Relaxed structures from a DFT study of the reaction O-Hf(C5H5)(NMe2)2* + N2H4 → O-Hf(C5H5)(NMe2)(NHNH2)* + HNMe2 (co-reactant's ligand exchange; following O-H* + HfCp(NMe2)3 → O-Hf(C5H5)(NMe2)2* + HNMe2; the grafted Hf is bonded to one O of the surface) on α-cristobalite SiO2(101) with 4.9 single silanols per nm²

They can include metastable forms and reference structures, such as a clean host or a free molecule. Learned potentials proposed many of the starting structures, and made any amorphous part.

A slab (C9H36HfN4O64Si32), relaxed in r2SCAN+rVV10 with the first 40 atoms held:
146
Lattice="12.8567 0 0 -2.0524 12.6918 0 0 0 27.5" pbc="T T F"
H 7.08 2.814 6
H 3.353 5.987 6
H -0.375 9.16 6
H 8.755 12.333 6
H 1.73 0.184 6.474
H 10.859 3.357 6.474
H 7.132 6.53 6.474
H 3.405 9.703 6.474
O 5.86 1.102 7.332
O 2.133 4.275 7.332
O 11.262 7.448 7.332
O 7.535 10.621 7.332
Si 6.589 2.542 7.355
Si 2.862 5.715 7.355
Si -0.866 8.888 7.355
Si 8.264 12.061 7.355
Si 2.254 0.294 7.843
O 9.266 0.518 7.774
Si 11.383 3.467 7.843
O 5.539 3.691 7.774
Si 7.656 6.64 7.843
O 1.812 6.864 7.774
Si 3.929 9.813 7.843
O 10.942 10.037 7.774
O 0 2.816 7.898
O 9.129 5.989 7.898
O 5.402 9.162 7.898
O 1.675 12.335 7.898
Si 5.232 0.017 8.345
O 2.383 1.84 8.29
Si 1.505 3.19 8.345
O 11.512 5.013 8.29
Si 10.634 6.363 8.345
O 7.785 8.186 8.29
Si 6.907 9.536 8.345
O 4.058 11.358 8.29
O 7.806 2.577 8.414
O 4.078 5.75 8.414
O 0.351 8.923 8.414
O 9.48 12.096 8.414
Si 9.11 1.72 8.85
O 10.408 2.679 8.864
Si 5.378 4.894 8.854
O 6.68 5.849 8.863
Si 1.649 8.063 8.851
O 2.951 9.02 8.864
Si 10.778 11.238 8.855
O -0.773 12.191 8.864
O 1.535 3.868 9.799
O 10.663 7.017 9.818
O 6.941 10.189 9.817
O 5.191 0.591 9.864
O 1.454 7.452 10.333
O 8.946 1.149 10.353
O 5.21 4.332 10.362
O 10.557 10.687 10.355
O 0.176 2.126 11.202
Si 0.881 3.585 11.236
O 9.201 5.367 11.231
O 5.446 8.55 11.21
Si 10.001 6.775 11.262
Si 6.259 9.95 11.251
Si 4.598 0.416 11.362
O 1.748 11.714 11.51
O -0.205 4.732 11.575
O 8.995 7.985 11.609
O 5.262 11.174 11.585
O 3.633 1.665 11.721
Si 9.456 1.385 11.873
Si 5.7 4.574 11.889
Si 1.937 7.65 11.864
Si 11.075 10.858 11.883
O -0.336 10.181 12.047
O 10.931 0.787 12.122
O 3.422 7.052 12.092
O 9.554 2.953 12.236
O 7.161 3.944 12.154
O 5.838 6.148 12.235
O 2.052 3.678 12.335
Si 4.949 7.492 12.338
O 2.039 9.203 12.254
O -1.625 12.417 12.293
O 5.829 0.47 12.426
Si 12.488 1.125 12.362
Si 8.711 4.322 12.372
O 11.168 6.763 12.383
O 7.406 9.945 12.388
Si 1.177 10.558 12.517
Si -0.389 5.861 12.724
Si 5.105 12.294 12.743
O 8.416 0.607 12.836
Si 3.365 2.852 12.8
O 0.913 6.815 12.807
Si 8.739 9.107 12.751
O 9.993 10.119 12.839
O 4.647 3.839 12.871
O -0.137 1.863 13.802
O 8.954 4.989 13.841
O 5.126 8.196 13.804
O 1.296 10.971 14.041
H 0.781 1.894 14.113
H 9.871 4.974 14.149
O -0.742 5.13 14.14
O 2.948 2.27 14.242
H -0.428 4.223 14.243
H 6.027 8.196 14.157
O 8.382 8.389 14.17
H 4.823 10.606 14.169
O 4.946 11.563 14.194
H 8.794 7.54 14.358
H 11.319 8.638 14.353
H 4.235 0.325 14.495
H 0.215 8.549 14.492
H 3.544 2.139 15.04
C -0.707 8.653 15.07
H 1.502 0.106 15.314
H 3.46 12.498 15.344
N 4.551 0.128 15.44
H 3.206 8.611 15.44
H -0.798 7.746 15.695
N -0.701 9.859 15.865
H 10.058 9.906 16.102
Hf 1.079 10.868 16.076
N 4.469 1.352 16.191
C 2.872 9.127 16.33
C 1.358 0.387 16.367
H 1.534 1.471 16.442
H 5.393 1.717 16.391
H 4.324 10.808 16.501
H 0.298 0.203 16.593
C 10.98 9.905 16.702
C 3.462 10.287 16.888
H 1.138 7.905 17.008
H 3.997 1.11 17.06
C 1.791 8.75 17.163
N 0.194 12.317 17.23
H 10.982 10.795 17.33
H 10.922 9.026 17.37
C 2.73 10.64 18.041
C 1.699 9.687 18.216
C -0.018 12.648 18.617
H 2.926 11.489 18.68
H 2.188 1.03 18.812
H -1.047 12.421 18.939
H 0.952 9.686 18.996
H 0.662 12.088 19.26

A slab (C9H36HfN4O64Si32), relaxed in r2SCAN+rVV10 with the first 40 atoms held:
146
Lattice="12.8567 0 0 -2.0524 12.6918 0 0 0 27.5" pbc="T T F"
H 7.08 2.814 6
H 3.353 5.987 6
H -0.375 9.16 6
H 8.755 12.333 6
H 1.73 0.184 6.474
H 10.859 3.357 6.474
H 7.132 6.53 6.474
H 3.405 9.703 6.474
O 5.86 1.102 7.332
O 2.133 4.275 7.332
O 11.262 7.448 7.332
O 7.535 10.621 7.332
Si 6.589 2.542 7.355
Si 2.862 5.715 7.355
Si -0.866 8.888 7.355
Si 8.264 12.061 7.355
Si 2.254 0.294 7.843
O 9.266 0.518 7.774
Si 11.383 3.467 7.843
O 5.539 3.691 7.774
Si 7.656 6.64 7.843
O 1.812 6.864 7.774
Si 3.929 9.813 7.843
O 10.942 10.037 7.774
O 0 2.816 7.898
O 9.129 5.989 7.898
O 5.402 9.162 7.898
O 1.675 12.335 7.898
Si 5.232 0.017 8.345
O 2.383 1.84 8.29
Si 1.505 3.19 8.345
O 11.512 5.013 8.29
Si 10.634 6.363 8.345
O 7.785 8.186 8.29
Si 6.907 9.536 8.345
O 4.058 11.358 8.29
O 7.806 2.577 8.414
O 4.078 5.75 8.414
O 0.351 8.923 8.414
O 9.48 12.096 8.414
Si 9.11 1.72 8.85
O 10.408 2.679 8.864
Si 5.378 4.894 8.855
O 6.68 5.849 8.863
Si 1.649 8.063 8.851
O 2.952 9.02 8.864
Si 10.778 11.238 8.855
O -0.773 12.191 8.864
O 1.534 3.868 9.799
O 10.662 7.017 9.818
O 6.944 10.188 9.817
O 5.193 0.59 9.864
O 1.454 7.456 10.334
O 8.946 1.15 10.353
O 5.208 4.334 10.364
O 10.557 10.686 10.354
O 0.177 2.125 11.203
Si 0.881 3.584 11.236
O 9.203 5.365 11.232
O 5.448 8.547 11.208
Si 6.26 9.948 11.249
Si 10.001 6.774 11.262
Si 4.599 0.415 11.361
O 1.748 11.714 11.509
O -0.205 4.732 11.577
O 8.992 7.982 11.611
O 5.261 11.173 11.578
O 3.635 1.665 11.718
Si 9.455 1.384 11.874
Si 5.698 4.574 11.891
Si 1.936 7.652 11.867
Si 11.074 10.856 11.883
O -0.336 10.182 12.048
O 10.931 0.787 12.121
O 3.421 7.055 12.094
O 9.551 2.951 12.24
O 7.16 3.945 12.154
O 5.834 6.147 12.242
O 2.054 3.677 12.335
Si 4.949 7.494 12.339
O 2.036 9.204 12.262
O -1.627 12.415 12.294
O 5.829 0.466 12.428
Si 12.488 1.124 12.363
Si 8.71 4.321 12.374
O 11.168 6.764 12.383
O 7.405 9.946 12.387
Si 1.175 10.561 12.518
Si -0.389 5.861 12.725
Si 5.105 12.288 12.74
O 8.416 0.602 12.834
Si 3.364 2.848 12.801
O 0.913 6.815 12.808
Si 8.737 9.105 12.751
O 9.991 10.116 12.838
O 4.647 3.835 12.873
O -0.137 1.862 13.803
O 8.952 4.99 13.842
O 5.127 8.203 13.803
O 1.292 10.98 14.042
H 0.783 1.89 14.114
O -0.743 5.13 14.141
O 2.945 2.26 14.239
H -0.43 4.223 14.243
H 9.87 4.975 14.15
H 6.028 8.199 14.156
O 8.378 8.389 14.17
H 4.835 10.59 14.154
O 4.95 11.549 14.187
H 8.785 7.536 14.355
H 0.172 8.587 14.439
H 11.268 8.639 14.405
H 4.309 0.318 14.494
H 3.54 2.124 15.037
C -0.716 8.664 15.07
H 1.472 0.083 15.329
H 3.504 12.509 15.396
N 4.591 0.131 15.453
H 3.125 8.54 15.452
H -0.752 7.75 15.69
N -0.69 9.864 15.875
Hf 1.094 10.872 16.075
N 4.469 1.359 16.191
H 10.088 9.841 16.233
C 2.827 9.083 16.338
C 1.354 0.377 16.381
H 1.525 1.462 16.437
H 5.38 1.75 16.402
H 4.333 10.723 16.439
H 0.302 0.189 16.639
C 11.042 9.871 16.78
C 3.464 10.238 16.856
H 3.987 1.113 17.054
H 1.073 7.93 17.082
C 1.755 8.757 17.204
N 0.217 12.325 17.232
H 11.051 8.991 17.449
H 11.05 10.762 17.407
C 2.769 10.639 18.016
C 1.715 9.72 18.236
H 3.004 11.495 18.631
C 0.04 12.679 18.618
H 2.232 1.068 18.788
H 0.987 9.758 19.033
H -0.976 12.443 18.974
H 0.747 12.145 19.252

A slab (C9H36HfN4O64Si32), relaxed in r2SCAN+rVV10 with the first 40 atoms held:
146
Lattice="12.8567 0 0 -2.0524 12.6918 0 0 0 27.5" pbc="T T F"
H 7.08 2.814 6
H 3.353 5.987 6
H -0.375 9.16 6
H 8.755 12.333 6
H 1.73 0.184 6.474
H 10.859 3.357 6.474
H 7.132 6.53 6.474
H 3.405 9.703 6.474
O 5.86 1.102 7.332
O 2.133 4.275 7.332
O 11.262 7.448 7.332
O 7.535 10.621 7.332
Si 6.589 2.542 7.355
Si 2.862 5.715 7.355
Si -0.866 8.888 7.355
Si 8.264 12.061 7.355
Si 2.254 0.294 7.843
O 9.266 0.518 7.774
Si 11.383 3.467 7.843
O 5.539 3.691 7.774
Si 7.656 6.64 7.843
O 1.812 6.864 7.774
Si 3.929 9.813 7.843
O 10.942 10.037 7.774
O 0 2.816 7.898
O 9.129 5.989 7.898
O 5.402 9.162 7.898
O 1.675 12.335 7.898
Si 5.232 0.017 8.345
O 2.383 1.84 8.29
Si 1.505 3.19 8.345
O 11.512 5.013 8.29
Si 10.634 6.363 8.345
O 7.785 8.186 8.29
Si 6.907 9.536 8.345
O 4.058 11.358 8.29
O 7.806 2.577 8.414
O 4.078 5.75 8.414
O 0.351 8.923 8.414
O 9.48 12.096 8.414
Si 10.775 11.239 8.849
Si 9.11 1.72 8.851
O 10.407 2.679 8.864
Si 5.378 4.892 8.856
O 6.68 5.848 8.863
Si 1.65 8.064 8.851
O 2.952 9.02 8.865
O -0.773 12.188 8.866
O 1.532 3.866 9.799
O 10.665 7.01 9.822
O 6.94 10.185 9.82
O 5.215 0.606 9.857
O 1.457 7.468 10.339
O 10.524 10.678 10.341
O 8.957 1.14 10.352
O 5.206 4.322 10.361
O 0.184 2.118 11.209
Si 0.89 3.577 11.24
O 9.224 5.349 11.242
O 5.499 8.519 11.231
Si 4.618 0.401 11.348
Si 10.016 6.76 11.271
Si 6.289 9.931 11.268
O 1.776 11.688 11.433
O -0.191 4.726 11.59
O 9.005 7.963 11.631
O 5.275 11.135 11.624
O 3.638 1.632 11.722
Si 11.085 10.842 11.849
Si 9.468 1.367 11.874
Si 5.704 4.542 11.89
Si 1.951 7.654 11.869
O -0.318 10.165 11.95
O 10.944 0.768 12.126
O 7.172 3.917 12.133
O 3.436 7.055 12.081
O 9.569 2.934 12.239
O 2.071 3.665 12.328
O 5.837 6.111 12.251
Si 4.968 7.468 12.35
O 2.046 9.204 12.286
O -1.611 12.395 12.272
O 5.832 0.426 12.431
Si 12.503 1.106 12.363
Si 8.718 4.298 12.373
O 11.187 6.763 12.391
O 7.456 9.948 12.386
Si 1.177 10.567 12.454
Si -0.372 5.858 12.736
O 8.425 0.591 12.834
Si 3.367 2.817 12.804
O 0.928 6.817 12.81
Si 8.774 9.096 12.765
O 10.057 10.08 12.847
Si 5.119 12.269 12.769
O 4.662 3.79 12.872
O -0.105 1.816 13.812
O 8.943 4.956 13.848
O 5.127 8.155 13.821
H -0.521 8.823 13.983
O 1.215 11.064 13.962
H 0.823 1.872 14.097
O 2.922 2.237 14.236
H 9.856 4.941 14.168
O -0.722 5.136 14.155
H 6.027 8.188 14.173
O 8.42 8.414 14.2
O 4.994 11.585 14.242
H -0.386 4.241 14.28
H 4.72 10.661 14.288
H 8.871 7.596 14.432
H 4.375 0.217 14.455
H 3.526 2.031 15.027
C -0.326 8.86 15.042
H 1.48 7.592 15.257
H 1.54 0.134 15.411
N 4.608 0.05 15.429
H 3.533 12.457 15.438
C 0.742 8.232 15.715
H 10.901 10.181 15.769
C -1.083 9.582 15.986
Hf 1.208 10.723 15.977
N 4.401 1.278 16.149
H 3.392 8.254 16.063
H 5.286 1.674 16.443
C 1.412 0.236 16.497
H 4.839 9.129 16.538
H 1.419 1.316 16.712
H -1.647 12.553 16.741
C 3.781 8.965 16.788
N 3.048 10.212 16.762
H 3.839 0.993 16.96
C 0.621 8.535 17.097
N 0.405 12.212 17.208
C -0.504 9.364 17.263
H 4.684 11.484 17.253
C 3.703 11.164 17.643
H 3.762 8.496 17.786
H 3.093 12.056 17.804
H 1.281 8.196 17.88
H -0.862 9.766 18.197
H 3.884 10.721 18.634
C 0.181 12.213 18.633
H -0.817 11.831 18.907
H 2.302 0.538 19.053
H 0.926 11.596 19.141

A slab (C9H36HfN4O64Si32), relaxed in r2SCAN+rVV10 with the first 40 atoms held:
146
Lattice="12.8567 0 0 -2.0524 12.6918 0 0 0 27.5" pbc="T T F"
H 7.08 2.814 6
H 3.353 5.987 6
H -0.375 9.16 6
H 8.755 12.333 6
H 1.73 0.184 6.474
H 10.859 3.357 6.474
H 7.132 6.53 6.474
H 3.405 9.703 6.474
O 5.86 1.102 7.332
O 2.133 4.275 7.332
O 11.262 7.448 7.332
O 7.535 10.621 7.332
Si 6.589 2.542 7.355
Si 2.862 5.715 7.355
Si -0.866 8.888 7.355
Si 8.264 12.061 7.355
Si 2.254 0.294 7.843
O 9.266 0.518 7.774
Si 11.383 3.467 7.843
O 5.539 3.691 7.774
Si 7.656 6.64 7.843
O 1.812 6.864 7.774
Si 3.929 9.813 7.843
O 10.942 10.037 7.774
O 0 2.816 7.898
O 9.129 5.989 7.898
O 5.402 9.162 7.898
O 1.675 12.335 7.898
Si 5.232 0.017 8.345
O 2.383 1.84 8.29
Si 1.505 3.19 8.345
O 11.512 5.013 8.29
Si 10.634 6.363 8.345
O 7.785 8.186 8.29
Si 6.907 9.536 8.345
O 4.058 11.358 8.29
O 7.806 2.577 8.414
O 4.078 5.75 8.414
O 0.351 8.923 8.414
O 9.48 12.096 8.414
Si 9.101 1.721 8.844
O 10.41 2.668 8.867
Si 5.38 4.893 8.854
O 6.68 5.85 8.863
Si 1.649 8.064 8.855
O 2.954 9.018 8.865
Si 10.777 11.239 8.855
O -0.774 12.191 8.865
O 5.226 0.623 9.849
O 1.552 3.828 9.822
O 10.669 7.006 9.822
O 6.97 10.17 9.821
O 8.836 1.158 10.33
O 5.219 4.328 10.361
O 1.458 7.485 10.354
O 10.559 10.688 10.358
O 9.268 5.289 11.225
O 5.494 8.485 11.196
Si 6.289 9.898 11.248
Si 4.628 0.377 11.332
O 0.153 2.136 11.251
Si 0.917 3.566 11.277
Si 10.027 6.721 11.267
O 1.779 11.661 11.339
O -0.13 4.751 11.608
O 8.99 7.907 11.626
O 5.269 11.103 11.564
O 3.635 1.585 11.735
Si 9.41 1.315 11.83
O 10.883 0.67 11.89
Si 5.715 4.531 11.891
Si 1.939 7.671 11.888
Si 11.062 10.855 11.888
O 7.19 3.921 12.137
O 3.424 7.068 12.113
O -0.329 10.216 12.058
Si 12.381 1.094 12.323
O 9.563 2.867 12.268
O 5.824 6.1 12.28
Si 4.968 7.464 12.342
O 2.036 9.221 12.311
O -1.685 12.409 12.336
O 5.831 0.38 12.419
O 2.089 3.606 12.387
Si 8.747 4.26 12.37
O 11.188 6.734 12.389
O 7.432 9.891 12.391
Si 1.199 10.606 12.433
Si 5.103 12.204 12.742
O 8.415 0.523 12.826
Si 3.401 2.754 12.835
Si -0.363 5.856 12.779
Si 8.76 9.043 12.757
O 10.022 10.051 12.841
O 4.675 3.765 12.856
O 0.934 6.84 12.852
O 12.431 1.757 13.809
O 8.994 4.944 13.832
O 5.148 8.196 13.797
H 12.109 2.662 13.893
O 1.351 11.21 13.904
H 9.911 4.934 14.146
H 4.885 10.466 14.099
O -0.689 5.131 14.178
H 6.044 8.182 14.161
O 8.428 8.332 14.187
O 4.96 11.427 14.162
O 3.075 2.235 14.313
H 8.757 7.434 14.308
H 2.263 5.641 14.473
H 0.102 4.775 14.771
H 3.45 1.497 14.904
H 10.787 11.877 14.93
H 1.437 0.179 14.971
H 1.601 3.334 15.169
H 2.976 8.752 15.158
H 3.275 4.681 15.308
H 5.86 0.351 15.426
N 2.4 5.194 15.375
N 1.323 4.247 15.536
C -1.311 12.3 15.598
H 5.478 2.022 15.863
Hf 1.313 11.32 15.876
C 2.693 9.262 16.067
N 3.93 0.625 16.235
C 5.349 0.972 16.161
H 0.241 0.333 16.256
H 4.34 10.742 16.346
H 10.508 10.047 16.426
N -0.633 11.259 16.361
H 1.156 4.151 16.531
H 0.772 8.281 16.608
C 3.42 10.301 16.699
C 1.532 9.014 16.836
H 5.851 0.838 17.13
H 3.385 2.497 17.051
C -1.589 10.466 17.099
H 2.21 1.193 17.315
C 3.276 1.424 17.264
H -1.102 9.64 17.613
H 10.739 11.074 17.847
C 1.548 9.895 17.946
C 2.712 10.688 17.861
H 3.713 1.245 18.257
H 3.004 11.466 18.551
H 0.795 9.965 18.715

A slab (C9H32HfN2O64Si32), relaxed in r2SCAN+rVV10 with the first 40 atoms held:
140
Lattice="12.8567 0 0 -2.0524 12.6918 0 0 0 27.5" pbc="T T F"
H 7.08 2.814 6
H 3.353 5.987 6
H -0.375 9.16 6
H 8.755 12.333 6
H 1.73 0.184 6.474
H 10.859 3.357 6.474
H 7.132 6.53 6.474
H 3.405 9.703 6.474
O 5.86 1.102 7.332
O 2.133 4.275 7.332
O 11.262 7.448 7.332
O 7.535 10.621 7.332
Si 6.589 2.542 7.355
Si 2.862 5.715 7.355
Si -0.866 8.888 7.355
Si 8.264 12.061 7.355
Si 2.254 0.294 7.843
O 9.266 0.518 7.774
Si 11.383 3.467 7.843
O 5.539 3.691 7.774
Si 7.656 6.64 7.843
O 1.812 6.864 7.774
Si 3.929 9.813 7.843
O 10.942 10.037 7.774
O 0 2.816 7.898
O 9.129 5.989 7.898
O 5.402 9.162 7.898
O 1.675 12.335 7.898
Si 5.232 0.017 8.345
O 2.383 1.84 8.29
Si 1.505 3.19 8.345
O 11.512 5.013 8.29
Si 10.634 6.363 8.345
O 7.785 8.186 8.29
Si 6.907 9.536 8.345
O 4.058 11.358 8.29
O 7.806 2.577 8.414
O 4.078 5.75 8.414
O 0.351 8.923 8.414
O 9.48 12.096 8.414
Si 1.647 8.064 8.846
Si 9.105 1.718 8.854
O 10.408 2.674 8.864
Si 5.377 4.896 8.855
O 6.682 5.846 8.864
O 2.952 9.017 8.866
Si 10.779 11.24 8.85
O -0.774 12.194 8.863
O 1.54 3.854 9.809
O 10.643 6.999 9.829
O 6.989 10.157 9.822
O 5.228 0.619 9.852
O 1.418 7.467 10.329
O 8.912 1.147 10.352
O 5.183 4.361 10.371
O 10.583 10.678 10.35
O 0.108 2.147 11.187
Si 0.868 3.576 11.239
O 5.455 8.549 11.235
Si 4.623 0.387 11.334
O 9.224 5.353 11.295
Si 10.004 6.772 11.292
Si 6.3 9.933 11.254
O 1.754 11.683 11.354
O 5.318 11.183 11.509
O -0.171 4.758 11.592
O 9 7.982 11.648
O 3.629 1.614 11.703
Si 1.933 7.655 11.847
Si 9.403 1.352 11.883
Si 5.676 4.584 11.899
Si 11.086 10.878 11.875
O 3.41 7.033 12.024
O 10.888 0.749 12.089
O 7.133 3.936 12.122
O -0.318 10.216 12.09
O 2.055 9.212 12.249
Si 12.431 1.125 12.331
O 9.51 2.917 12.262
O 5.794 6.143 12.312
O -1.629 12.445 12.266
O 5.805 0.373 12.441
O 2.034 3.599 12.355
Si 8.679 4.295 12.401
O 11.191 6.779 12.393
Si 4.923 7.504 12.357
O 7.427 9.91 12.41
Si 1.22 10.588 12.426
Si -0.371 5.882 12.743
Si 5.094 12.201 12.748
Si 3.374 2.797 12.769
O 0.917 6.86 12.83
Si 8.785 9.114 12.797
O 10.028 10.143 12.846
O 8.382 0.559 12.851
O 4.623 3.815 12.865
O -0.223 1.855 13.782
O 5.08 8.166 13.833
O 8.825 4.919 13.892
H 5.043 9.133 13.915
O 1.415 11.142 13.923
O 4.961 11.261 14.054
H 0.662 1.773 14.161
O 3.055 2.129 14.225
H -0.479 4.208 14.215
H 9.716 5.118 14.203
O -0.681 5.15 14.165
O 8.681 8.47 14.276
H 7.97 7.841 14.429
H 2.461 8.069 14.667
H 4.429 11.517 14.873
H 4.85 0.834 15.023
H 3.422 2.54 15.009
H -0.884 12.284 15.056
H 6.535 1.08 15.487
H -0.055 8.499 15.512
C 2.171 8.483 15.618
C 5.561 0.713 15.842
Hf 1.807 10.994 15.84
C 0.849 8.714 16.066
C -0.83 12.575 16.108
H 0.998 0.958 16.178
N 3.594 12 16.247
C 3.057 8.92 16.622
H 4.134 8.878 16.56
H -1.632 12.048 16.647
H 5.247 1.357 16.677
N 0.48 12.289 16.652
H 5.603 12.183 16.87
C 4.633 11.837 17.252
C 0.919 9.269 17.37
H 4.74 10.794 17.54
C 2.285 9.405 17.71
C 2.652 0.024 18.03
H 0.078 9.552 17.985
H 2.489 1.107 18.127
H 4.41 12.422 18.155
H 1.6 12.499 18.418
H 2.671 9.81 18.634
H -0.132 12.218 18.685

A slab (C9H32HfN2O64Si32), relaxed in r2SCAN+rVV10 with the first 40 atoms held:
140
Lattice="12.8567 0 0 -2.0524 12.6918 0 0 0 27.5" pbc="T T F"
H 7.08 2.814 6
H 3.353 5.987 6
H -0.375 9.16 6
H 8.755 12.333 6
H 1.73 0.184 6.474
H 10.859 3.357 6.474
H 7.132 6.53 6.474
H 3.405 9.703 6.474
O 5.86 1.102 7.332
O 2.133 4.275 7.332
O 11.262 7.448 7.332
O 7.535 10.621 7.332
Si 6.589 2.542 7.355
Si 2.862 5.715 7.355
Si -0.866 8.888 7.355
Si 8.264 12.061 7.355
Si 2.254 0.294 7.843
O 9.266 0.518 7.774
Si 11.383 3.467 7.843
O 5.539 3.691 7.774
Si 7.656 6.64 7.843
O 1.812 6.864 7.774
Si 3.929 9.813 7.843
O 10.942 10.037 7.774
O 0 2.816 7.898
O 9.129 5.989 7.898
O 5.402 9.162 7.898
O 1.675 12.335 7.898
Si 5.232 0.017 8.345
O 2.383 1.84 8.29
Si 1.505 3.19 8.345
O 11.512 5.013 8.29
Si 10.634 6.363 8.345
O 7.785 8.186 8.29
Si 6.907 9.536 8.345
O 4.058 11.358 8.29
O 7.806 2.577 8.414
O 4.078 5.75 8.414
O 0.351 8.923 8.414
O 9.48 12.096 8.414
Si 9.1 1.721 8.844
O 10.41 2.668 8.867
Si 5.378 4.892 8.855
O 6.682 5.847 8.864
Si 1.651 8.066 8.85
O 2.955 9.018 8.865
Si 10.776 11.238 8.854
O -0.775 12.19 8.865
O 5.228 0.627 9.847
O 1.549 3.825 9.824
O 10.682 6.983 9.837
O 6.98 10.176 9.817
O 8.835 1.163 10.332
O 1.462 7.49 10.35
O 5.193 4.328 10.357
O 10.556 10.671 10.351
O 9.283 5.254 11.227
O 5.551 8.456 11.187
Si 6.316 9.883 11.249
Si 4.638 0.377 11.336
O 0.178 2.119 11.269
Si 0.945 3.545 11.287
Si 10.04 6.684 11.28
O 1.79 11.661 11.331
O -0.112 4.724 11.636
O 5.279 11.069 11.577
O 9.009 7.867 11.652
Si 9.422 1.295 11.829
O 3.647 1.577 11.756
O 10.898 0.654 11.857
Si 5.709 4.506 11.883
Si 1.98 7.688 11.87
Si 11.081 10.826 11.875
O -0.306 10.188 12.019
O 7.185 3.874 12.068
O 3.458 7.072 12.072
Si 12.393 1.062 12.319
O 9.569 2.843 12.296
O 5.846 6.071 12.283
Si 5.002 7.444 12.331
O 2.075 9.233 12.303
O -1.673 12.379 12.325
O 5.851 0.363 12.413
O 2.114 3.607 12.389
Si 8.726 4.223 12.353
O 11.193 6.672 12.422
O 7.47 9.885 12.381
Si 1.211 10.605 12.421
Si 5.116 12.182 12.745
O 8.438 0.49 12.822
Si -0.303 5.871 12.758
O 0.961 6.871 12.835
Si 8.782 9.024 12.764
O 10.058 10.013 12.84
Si 3.41 2.742 12.867
O 4.693 3.742 12.866
O 12.415 1.689 13.817
O 8.899 4.924 13.821
O 5.166 8.185 13.783
H 12.161 2.611 13.918
O 1.325 11.205 13.894
H 4.885 10.453 14.105
H 9.761 4.828 14.238
O -0.558 5.169 14.218
H 6.057 8.173 14.16
O 8.439 8.329 14.2
O 4.978 11.413 14.17
O 3.056 2.229 14.332
H 8.732 7.418 14.313
H 0.223 4.978 14.743
H 3.403 1.483 14.897
H 10.735 11.847 14.904
H 1.378 0.155 15.016
H 2.886 8.719 15.048
H 5.793 0.27 15.485
C -1.378 12.245 15.604
H 5.405 1.94 15.92
Hf 1.242 11.268 15.873
C 2.608 9.187 15.98
C 5.278 0.89 16.221
H 0.161 0.247 16.283
N 3.863 0.539 16.298
H 10.444 9.943 16.32
H 4.266 10.642 16.318
N -0.709 11.174 16.333
H 0.667 8.216 16.479
C 1.444 8.92 16.739
C 3.342 10.196 16.652
C -1.671 10.348 17.022
H 3.268 2.417 17.062
H 5.784 0.761 17.189
C 3.194 1.35 17.308
H 2.136 1.091 17.373
H -1.187 9.512 17.523
C 2.637 10.544 17.828
H 10.633 10.926 17.777
C 1.465 9.759 17.881
H 3.644 1.206 18.301
H 2.933 11.296 18.544
H 0.71 9.809 18.65
